Calculated properties

[rev-vdW-DF2] Langmuir–Hinshelwood step cyclo[C(C(C)(CH))CCC(CH3)(O)CHCH](a) + O(a) → cyclo[C(C(C)2)CCC(CH3)(O)CHCH](a) + OH(a) over Ru(10-11): d(C–H) at the transition state for the bond being cleaved = 1.52 Å, transition-state H–O distance for the bond being formed = 1.19 Å, absolute value of the transition-state imaginary frequency, frozen slab = 1522 cm⁻¹, net Bader charge of the adsorbate at the transition state = -2.69 e, zero-point vibrational energy correction to the forward reaction barrier = -0.15 eV